{"formula": "perovskite-phase SrTiO3 with Bi occupying 2 of the Sr sites and Sc occupying 2 of the Ti sites in 8 formula units", "case": "one quasi-random cell, stress-free, space group Cc", "xc": "r2SCAN+rVV10", "remark": "not checked against measurements", "average Sc bond length [Å]": 2.068, "minimum Sc bond distance d_min [Å]": 2.021, "ECN of Sc": 5.8, "largest Sc displacement magnitude u_max from ideal positions [Å]": 0.15, "largest O displacement magnitude u_max from ideal positions [Å]": 0.55}